Simulation summary

Q: What does rev-vdW-DF2 give for Ge3SeTe2 (P3m1)?
A: The CBM effective mass is 0.30 m_0.

Q: What does r²SCAN give for orthorhombic AgHgSI (Pmma) (+2.4% biaxial strain in the (001) plane)?
A: The CBM effective mass is 0.26 m_0.

Q: What does GGA-PBEsol give for tetragonal BeZnTe2 (I-42d)?
A: The CBM effective mass is 0.34 m_0.

Task: estimate the HSE result for Sc2GeO5 (C2/c) (-2% uniaxial strain along [010]).
Answer: CBM effective mass 0.73 m_0

Task: estimate the r²SCAN result for triclinic ordered Si0.375Ge0.625O2 (P1) (at 3 GPa).
Answer: CBM effective mass 0.45 m_0

Task: estimate the rVV10 result for C20H10N4O2 (P-1).
Answer: CBM effective mass 1.91 m_0

Q: What does GLLB-SC give for chalcopyrite lithium gallium telluride (I-42d)?
A: The CBM effective mass is 0.51 m_0.

Q: What does DFT-LDA give for triclinic C6H8B2Te4 (P-1)?
A: The CBM effective mass is 1.56 m_0.

Q: What does r²SCAN give for orthorhombic Al5GaP5As (Pmm2) (+6.75% shear strain between [001] and [010])?
A: The CBM effective mass is 0.33 m_0.

Q: What does rVV10 give for monoclinic C6HF2N3O6 (C2)?
A: The CBM effective mass is 4.40 m_0.

Task: estimate the rev-vdW-DF2 result for monoclinic ZnWO4 (zinc tungstate) (C2/c) (remark: doubtful).
Answer: CBM effective mass 5.37 m_0

Q: What does r²SCAN give for rhombohedral CaReF6 (R-3m) (remark: doubtful: two programs disagree under PBEsol)?
A: The CBM effective mass is 4.84 m_0.

Task: estimate the GGA-PBEsol result for trigonal Cd5PbS3Se3 (P3m1) (on the lattice of Cd5HgS3Se3).
Answer: CBM effective mass 0.20 m_0

Q: What does GGA-PBEsol give for rhombohedral Cs2Pb2AsP (R3m)?
A: The CBM effective mass is 0.38 m_0.

Task: estimate the r²SCAN result for tetragonal LiGaGeO4 (I-4).
Answer: CBM effective mass 0.43 m_0

Q: What does HSE give for AgBC4N4 (P-43m) (at 6 GPa)?
A: The CBM effective mass is 2.64 m_0.